DFT results

SnPt2Sb2Te6 (space group R3m), -1% biaxial strain in the (0001) plane
functional: rev-vdW-DF2
calculated band gap: 0.00 eV